Computed values

With PBE, we obtain for AuGa2AlP4 (Pm) a density of states within about 0.2 eV of the Fermi energy of 0.317 states/eV per atom.